* a free-standing (111) film of 5 cation layers cut from polar orthorhombic (Pca21) Hf0.5Zr0.5O2, polar axis c, Hf and Zr in alternate planes, with 1 × (Cl⁻ added on the positive face and H⁺ added on the negative face) per 45 Å² cell: r²SCAN+rVV10 (remark: not checked against measurements) σ_surf along the 7.14 Å cell vector (tension-positive convention) 4.79 N/m, in-plane surface stress normal to the 7.14 Å lattice vector (positive = tensile) 2.70 N/m, magnitude of the surface stress f_xy (x along the 7.14 Å cell edge) 0.03 N/m